The (110) face of TaPt2Si3 (No. 26) (10.0 Å film) was studied in HISS, where its calculated energy band gap equals 0.00 eV.